First-principles data

r2SCAN+rVV10 run on tetragonal Y2W5O2 (103) surface in #139 finished: work function = 3.91 eV
DFT (r2SCAN) run on monoclinic Ir3PtSn4 in #14 finished: bulk modulus = 165 GPa
r2SCAN+rVV10 run on triclinic Mg2InAl3Te4Se4 in #1 finished: volume = 29.3 Å³/atom
a fit to the RPA's screening (on r2SCAN's bands) run on triclinic Cs8Pb7HgBr24 in #2 finished: inverse range of the screening = 1.10 Å⁻¹